Q: What does r²SCAN, with independent particles give for intermetallic Hf$_{2}$CuGa$_{3}$ (Cm, #8)?
A: The film's extinction coefficient k at 365 nm is 2.55 and the film's refractive index n at 365 nm is 2.92.

Q: What does r²SCAN, with independent particles give for Y5N4 (P-3m1)?
A: The film's extinction coefficient k at 365 nm is 0.96 and the film's refractive index n at 365 nm is 2.54.

Q: What does r²SCAN with the gap of HSE06, with independent particles give for strontium iron oxide (Sr$_{4}$Fe$_{4}$O$_{11}$) (Cmmm, #65)?
A: The film's extinction coefficient k at 365 nm is 1.22 and the film's refractive index n at 365 nm is 2.83.

Q: What does r²SCAN with the gap of HSE06, with independent particles give for ZnCr2O4 (Fd-3m)?
A: The film's extinction coefficient k at 365 nm is 0.00 and the film's refractive index n at 365 nm is 2.19.

Task: estimate the r²SCAN+U with the gap of HSE06, with independent particles result for iron oxide (Fe$_{11}$O$_{12}$) (P$\bar{1}$, #2).
Answer: film's extinction coefficient k at 365 nm 0.28 and film's refractive index n at 365 nm 2.57

Task: estimate the r²SCAN+rVV10, with independent particles result for hexagonal close-packed Zn.
Answer: film's extinction coefficient k at 365 nm 4.63 and film's refractive index n at 365 nm 0.90

Q: What does r²SCAN, with independent particles give for vanadium arsenide (VAs) (Cmcm, #63)?
A: The film's extinction coefficient k at 365 nm is 2.13 and the film's refractive index n at 365 nm is 3.00.

Q: What does r²SCAN+U with the gap of HSE06, with independent particles give for nickel vanadium oxide (NiV$_{2}$O$_{6}$) (P$\bar{1}$, #2)?
A: The film's extinction coefficient k at 365 nm is 0.04 and the film's refractive index n at 365 nm is 2.88.